DFT results

We ran r²SCAN+rVV10 on the (011) surface of C2H8Br3CuNO (P-1) (ending in 2 H over 2 H and C) and found that its magnetic moment within the atomic spheres of the uppermost Cu atoms is 0.50 μB.
We ran r²SCAN on the (001) facet of monoclinic CuLi$_2$O$_2$ (C2/m) (top layer Li, then O) and found that its magnetic moment within the atomic spheres of the uppermost Cu atoms is 0.62 μB.
When the (010) surface of CaLaCrWO6 (Pc) (ending in 2 O over Ca) is calculated with r²SCAN+U, the magnetic moment within the atomic spheres of the uppermost Cr atoms is 2.23 μB and the magnetic moment within the atomic spheres of the uppermost W atoms is 0.61 μB.
When the (110) surface of C3H6MnN4O4 (Pca21) (ending in H over H3O) is calculated with r²SCAN+rVV10, the magnetic moment within the atomic spheres of the uppermost Mn atoms is 4.14 μB.
We ran r²SCAN on the (001) facet of 6H-IrO$_3$Sr (C2/c) (top layer a half-occupied layer of Ir, then O) and found that its magnetic moment within the atomic spheres of the uppermost Ir atoms is 0.02 μB.
When the (100) facet of monoclinic Cr$_2$NiS$_4$ (C2/m) (top layer a half-occupied layer of Ni, then S) is calculated with r²SCAN, the magnetic moment within the atomic spheres of the uppermost Ni atoms is 0.33 μB and the magnetic moment within the atomic spheres of the uppermost Cr atoms is 2.58 μB.
We ran r²SCAN on the (10-10) surface of ErMn2 (P63/mmc) (ending in Er2Mn over Mn) (remark: 4f moments left out) and found that its magnetic moment within the atomic spheres of the uppermost Mn atoms is 4.05 μB.
When the (10$\bar{1}$1) facet of hexagonal Cl$_9$Cr$_2$Cs$_3$ (P6$_3$/mmc) (top layer Cl, then Cs) is calculated with r²SCAN+U+rVV10, the magnetic moment within the atomic spheres of the uppermost Cr atoms is 2.67 μB.
We ran r²SCAN on the (110) facet of full-Heusler GeMnRh$_2$ (top layer GeMnRh2, then GeMnRh2) and found that its magnetic moment within the atomic spheres of the uppermost Rh atoms is 0.24 μB and its magnetic moment within the atomic spheres of the uppermost Mn atoms is 4.18 μB.
We ran r²SCAN on the (001) facet of orthorhombic Al$_2$Fe (Fddd) (top layer Al2Fe, then Al2Fe) and found that its magnetic moment within the atomic spheres of the uppermost Fe atoms is 2.42 μB.
When the (001) facet of tetragonal CoGa$_2$Mn (P4/mmm) (top layer a half-occupied layer of Mn, then Ga) is calculated with r²SCAN, the magnetic moment within the atomic spheres of the uppermost Mn atoms is 4.02 μB and the magnetic moment within the atomic spheres of the uppermost Co atoms is 0.69 μB.
When the (101) facet of tetragonal CuO$_6$Ru$_2$ (P4$_2$/mnm) (top layer O, then RuO) is calculated with r²SCAN, the magnetic moment within the atomic spheres of the uppermost Ru atoms is 0.53 μB and the magnetic moment within the atomic spheres of the uppermost Cu atoms is 0.29 μB.